1. Zn2HgMgS4 (Cm, #8): hybrid DFT (HSE06) mass density 4.554 g/cc, average nearest-neighbor distance 2.388 Å, length of lattice vector a 14.73 Å, unit-cell parameter b 3.960 Å, c-axis lattice parameter 6.827 Å, β angle of the conventional unit cell 117.6 degrees
2. (10-11) FeMn3 surface (P63/mmc, #194), 11.5 Å thick film: DFT (LDA) workfunction 4.50 eV
3. Zr2Pd9Cu (P4/mmm), neutral Pd vacancy (site 4 of 4), 24-atom cell, from the pure elements: hybrid DFT (HSE06) (remark: doubtful: it includes the strain energy of another functional's geometry) energy of formation 1.88 eV
4. (11-20) CuScOS surface (R-3m, #166), 9.0 Å thick film: BEEF-vdW E_vac − E_VBM 5.21 eV